SrPdF6 (Fm-3m) by r²SCAN+D3(BJ) (remark: without LO-TO splitting) → highest phonon wavenumber at q = 0 (without LO–TO splitting) 624 cm^-1
Ir2PtCuAl2 (C2) by DFT (r2SCAN) → electron-phonon mass enhancement parameter λ 0.317, electron mean free path at 300 K 9.098 nm
Ti4Ga2CN (P-3m1) by DFT (r2SCAN) → V/N 13.3 A^3/atom
ε-iron, biaxially strained by -0.75% in the (11-20) plane by DFT (r2SCAN) → calculated band gap 0.00 eV; vs experiment: unstrained Fe (Im-3m): band gap = 0 eV (a metal, no gap)
fluorite-type AuIn2, uniaxial strain ∥ [111]: -0.8% by DFT (r2SCAN) → calculated band gap 0.00 eV; vs experiment: unstrained AuIn2 (Fm-3m): band gap = 0 eV (a metal, no gap)
KH2N (P21/m) by r²SCAN+D4 → total (electronic + ionic) dielectric constant 11.1
Mg2CoPtCu4 (I4/mmm) by MS2 (remark: not the ground state) → density of states within about 0.2 eV of the Fermi energy 0.338 states/eV per atom, spin polarisation in the vicinity of the Fermi level -17.76 %, maximum spin magnetic moment on a single atom 1.724 μB
Pd3Si (Pm-3m) by MACE-MPA-0 (machine-learned potential) → Voigt–Reuss–Hill shear modulus 72.62 GPa, Hill-averaged Young's modulus 192.7 GPa, elastic stiffness coefficient c11 253.7 GPa, elastic stiffness coefficient c12 151.3 GPa, elastic stiffness coefficient c44 91.80 GPa, ν (Hill average) 0.327
IrB2 (iridium diboride) (Pmmn) by DFT (r2SCAN) → V/N 9.5 A^3/atom
Li6YLuAs4 (C2/m), biaxially strained by +1% in the (100) plane by hybrid DFT (HSE06) → V/N 17.4 A^3/atom
W2TaSi6 (Fmmm) by PET-OMAD-S (machine-learned potential) → V/N 13.7 A^3/atom
K2HgSiSe4 (I-42m), uniaxial strain ∥ [001]: -2.4% by DFT (r2SCAN) → lattice parameter a 8.065 Å, lattice constant c 6.694 Å, D_calc 4.750 g/cm^3, nearest-neighbor distance averaged over all atoms 2.607 Å, shortest K–neighbor distance in the first coordination shell 3.325 Å, maximum distance from K to its first-shell neighbors 4.033 Å
L12 TaRh3 (Pm-3m), applied [110]–[001] shear of +6.75% by optB88-vdW → density of states within about 0.2 eV of the Fermi energy 0.584 states/eV per atom, average electron speed at the Fermi level 5.018 10⁵ m/s, strain energy 39.52 meV/atom, stress in shear 12.65 GPa
AgCu2AsTe4 (I-42m) by PET-OMat-S (machine-learned potential) (remark: without LO-TO splitting) → highest phonon wavenumber at q = 0 (without LO–TO splitting) 181 cm^-1
Au4Ag3 (I4/mmm) by DFT (PBEsol) → formation energy per atom -0.03 eV per atom
Cd4Te3O (P-43m) by DFT (r2SCAN) → formation energy per atom -0.59 eV per atom